Simulation summary

AgAl<sub>7</sub> (Fmmm, No. 69) was studied in MS-PBEl, where its density of states N(E) averaged over approximately E<sub>F</sub> ± 0.2 eV equals 0.343 states/eV per atom.
Cu<sub>2</sub>Ti (P6/mmm, No. 191) was studied in optB88-vdW, where its density of states N(E) averaged over approximately E<sub>F</sub> ± 0.2 eV equals 0.760 states/eV per atom and its average v<sub>F</sub> equals 3.879 10⁵ m/s.
Within vdW-DF-cx, TaNbTiN3 (Amm2) (on the lattice of TaNbVN3) is found to have a density of states N(E) averaged over approximately E<sub>F</sub> ± 0.2 eV of 0.468 states/eV per atom.
As<sub>2</sub>Fe<sub>3</sub> (P-3m1, No. 164) was studied in rMS-RPBEl, where its density of states N(E) averaged over approximately E<sub>F</sub> ± 0.2 eV equals 0.541 states/eV per atom, its spin polarisation in the vicinity of the Fermi level equals 4.14 % and its largest single-site spin moment (m<sub>max</sub>) equals 1.909 μB.
Within SOGGA, AgAuCu (Imm2, No. 44) is found to have a density of states N(E) averaged over approximately E<sub>F</sub> ± 0.2 eV of 0.264 states/eV per atom and an average v<sub>F</sub> of 10.92 10⁵ m/s.
AuTi<sub>2</sub> (I4/mmm, No. 139) was studied in WC, where its density of states N(E) averaged over approximately E<sub>F</sub> ± 0.2 eV equals 0.506 states/eV per atom and its average v<sub>F</sub> equals 3.803 10⁵ m/s.
Al<sub>3</sub>Nb<sub>2</sub>Pt (P3m1, No. 156) was studied in r²SCAN-L, where its density of states N(E) averaged over approximately E<sub>F</sub> ± 0.2 eV equals 0.720 states/eV per atom.
Within TM, Al<sub>2</sub>BNdOs<sub>2</sub> (P4/mmm, No. 123) (remark: doubtful: the cell isn't fully relaxed) is found to have a density of states N(E) averaged over approximately E<sub>F</sub> ± 0.2 eV of 1.164 states/eV per atom, a spin polarisation in the vicinity of the Fermi level of 68.36 % and a largest single-site spin moment (m<sub>max</sub>) of 3.072 μB.
Within AM05, Ag<sub>4</sub>AuSn (C2/m, No. 12) is found to have a density of states N(E) averaged over approximately E<sub>F</sub> ± 0.2 eV of 0.266 states/eV per atom.
GeIr<sub>3</sub>Sr<sub>2</sub> (R-3m, No. 166) was studied in DFT-r2SCAN, where its density of states N(E) averaged over approximately E<sub>F</sub> ± 0.2 eV equals 0.594 states/eV per atom, its directionally averaged bare plasma frequency equals 3.849 eV, its in-plane Drude plasma frequency equals 3.769 eV, its c-axis Drude plasma frequency equals 4.005 eV, its direction-averaged ρλ equals 16.21 10⁻¹⁶ Ω m² and its basal-plane resistivity scaling figure of merit (ρ<sub>0λ</sub>) equals 16.26 10⁻¹⁶ Ω m².
V3P (Pm-3n) was studied in TM, where its density of states N(E) averaged over approximately E<sub>F</sub> ± 0.2 eV equals 0.660 states/eV per atom.
Ga<sub>3</sub>NiSc<sub>3</sub>Si<sub>2</sub> (P-62m, No. 189) was studied in DFT-HSE06, where its density of states N(E) averaged over approximately E<sub>F</sub> ± 0.2 eV equals 0.342 states/eV per atom.
AuMg<sub>4</sub>Pd<sub>2</sub>Rh (R-3m, No. 166) (-2% strain applied along the [0001] axis) was studied in DFT-r2SCAN, where its density of states N(E) averaged over approximately E<sub>F</sub> ± 0.2 eV equals 0.400 states/eV per atom, its energy difference ΔE with respect to the unstrained lattice equals 3.448 meV per atom and its uniaxial stress (tension positive) equals -3.609 GPa.
Within r²SCAN+SOC, tungsten digermanide (I4/mmm, No. 139) is found to have a density of states N(E) averaged over approximately E<sub>F</sub> ± 0.2 eV of 0.218 states/eV per atom and an average v<sub>F</sub> of 4.495 10⁵ m/s.
Al<sub>5</sub>CuTa<sub>2</sub> (P4/mmm, No. 123) (at the lattice parameters of Mo<sub>2</sub>CuAl<sub>5</sub>) was studied in DFT-PBEsol, where its density of states N(E) averaged over approximately E<sub>F</sub> ± 0.2 eV equals 0.554 states/eV per atom.
Within DFT-HSE06, Rh2Pd3 (I4/mmm) (remark: doubtful: the cells may be in different spin or electronic states, so their differences needn't come from the stated change) is found to have a density of states N(E) averaged over approximately E<sub>F</sub> ± 0.2 eV of 1.118 states/eV per atom.
As<sub>2</sub>In<sub>3</sub> (R-3m, No. 166) was studied in LDA+SOC, where its density of states N(E) averaged over approximately E<sub>F</sub> ± 0.2 eV equals 0.382 states/eV per atom.
Within WC, CuIrNb<sub>2</sub> (P4/mmm, No. 123) (at the lattice parameters of Nb<sub>2</sub>IrPd) is found to have a density of states N(E) averaged over approximately E<sub>F</sub> ± 0.2 eV of 0.920 states/eV per atom and an average v<sub>F</sub> of 4.354 10⁵ m/s.
Ta2Ti4C3 (P3m1) was studied in r²SCAN-L, where its density of states N(E) averaged over approximately E<sub>F</sub> ± 0.2 eV equals 0.938 states/eV per atom.
Within DFT-HSE06, In<sub>3</sub>Sr<sub>2</sub>Zn (Cm, No. 8) (at the lattice parameters of Sr<sub>2</sub>MgIn<sub>3</sub>) is found to have a density of states N(E) averaged over approximately E<sub>F</sub> ± 0.2 eV of 0.319 states/eV per atom.
Pb<sub>7</sub>Sn<sub>3</sub> (C2/m, No. 12) was studied in MS-B86bl, where its density of states N(E) averaged over approximately E<sub>F</sub> ± 0.2 eV equals 0.486 states/eV per atom.
Within DFT (LDA), AsB<sub>3</sub>GaN<sub>3</sub> (R3m, No. 160) (at the lattice parameters of AlB<sub>3</sub>N<sub>3</sub>As) is found to have a density of states N(E) averaged over approximately E<sub>F</sub> ± 0.2 eV of 0.089 states/eV per atom.
Ca<sub>2</sub>HgRh<sub>2</sub> (Immm, No. 71) was studied in HISS, where its density of states N(E) averaged over approximately E<sub>F</sub> ± 0.2 eV equals 0.337 states/eV per atom.
Fe<sub>2</sub>GaNi inverse Heusler alloy was studied in DFT-PBEsol, where its density of states N(E) averaged over approximately E<sub>F</sub> ± 0.2 eV equals 0.553 states/eV per atom, its average v<sub>F</sub> equals 3.643 10⁵ m/s, its spin polarisation in the vicinity of the Fermi level equals -11.98 %, its Hill shear modulus equals 72.40 GPa, its E<sub>Hill</sub> equals 193.8 GPa and its single-crystal elastic constant C11 equals 235.2 GPa.
Mg<sub>3</sub>Zr<sub>2</sub> (R-3m, No. 166) was studied in DFT-HSE06, where its density of states N(E) averaged over approximately E<sub>F</sub> ± 0.2 eV equals 0.378 states/eV per atom.
Hf2Pd3Ag (P4mm) (+0.5% uniaxial strain along [001]) was studied in HSEsol+SOC, where its density of states N(E) averaged over approximately E<sub>F</sub> ± 0.2 eV equals 0.260 states/eV per atom, its energy difference ΔE with respect to the unstrained lattice equals 0.287 meV per atom and its uniaxial stress (tension positive) equals 1.039 GPa.
Ge<sub>3</sub>La<sub>2</sub>Ni<sub>4</sub>Zn (P-4m2, No. 115) was studied in DFT-HSE06, where its density of states N(E) averaged over approximately E<sub>F</sub> ± 0.2 eV equals 0.459 states/eV per atom.
B<sub>2</sub>TiW (Amm2, No. 38) was studied in OFR2, where its density of states N(E) averaged over approximately E<sub>F</sub> ± 0.2 eV equals 0.205 states/eV per atom and its average v<sub>F</sub> equals 4.639 10⁵ m/s.
Within r²SCAN+SOC, YRhAuCu (Pmmm) is found to have a density of states N(E) averaged over approximately E<sub>F</sub> ± 0.2 eV of 0.119 states/eV per atom.
Within WC, AgAuZn<sub>2</sub>Zr<sub>2</sub> (P-6m2, No. 187) (at a pressure of 2.5 GPa) is found to have a density of states N(E) averaged over approximately E<sub>F</sub> ± 0.2 eV of 0.551 states/eV per atom.
HfN<sub>3</sub>NbZr (P3m1, No. 156) ((0001) biaxial strain, ε<sub>∥</sub> = -2.25%, ε<sub>⊥</sub> = 0) was studied in r²SCAN+SOC, where its density of states N(E) averaged over approximately E<sub>F</sub> ± 0.2 eV equals 0.322 states/eV per atom, its energy difference ΔE with respect to the unstrained lattice equals 24.75 meV per atom and its average in-plane stress (tensile positive) equals -16.11 GPa.
WMoPt2 (P4/mmm) was studied in DFT-PBEsol, where its density of states N(E) averaged over approximately E<sub>F</sub> ± 0.2 eV equals 0.821 states/eV per atom, its average v<sub>F</sub> equals 3.205 10⁵ m/s, its Hill shear modulus equals 162.9 GPa, its E<sub>Hill</sub> equals 416.6 GPa, its directionally averaged bare plasma frequency equals 5.080 eV and its in-plane Drude plasma frequency equals 4.854 eV.